First-principles data

[r2SCAN on HSE06 geometries] ZnO, V_Zn–H_i, charge +1, spin 1, about Cs symmetry, nucleus: Zn with 4 O at 1.94 to 2.01 Å, 2.01 Å from the atom with the most spin, mean of 2 alike, the lower in isotropic coupling's size of 2 such: ⁶⁷Zn quadrupolar coupling constant C_Q = 12.7 MHz, net unpaired spin inside the atomic Voronoi polyhedron = 0.013 electrons
[PBEsol on HSE06 geometries] InGaZnO4 (P2/m, no. 10), F_O–N_O, Ga and Zn ordered in rows, charge +1, spin 1/2, on the O site with 2 Ga and 2 Zn at a mean 2.03 Å and the O site with 3 In and 1 Zn at a mean 2.12 Å, about Cs symmetry, nucleus: Zn with 3 O at 1.94 to 2.15 Å, 1 N at 1.95 Å and 1 F at 2.20 Å, 1.95 Å from the atom with the most spin: ⁶⁷Zn quadrupolar coupling constant C_Q = 27.6 MHz, net unpaired spin inside the atomic Voronoi polyhedron = 0.011 electrons